| compound | system | functional | remark | transition level above valence band of amorphous InGaZnO4 (+2/+1) [eV] |
|---|---|---|---|---|
| C substituting for O together with added H near the amorphous SiO2/amorphous InGaZnO4 interface (structural model 2) | 6.6 angstroms inside the InGaZnO4 (amorphous) from interface 1 | DFT (r2SCAN) | one site in one model; a metastable level in HSE06; the glass itself may hold the carrier; includes a wider rearrangement of the stack; the same calculation in HSE06 missed its lab check | 1.29 |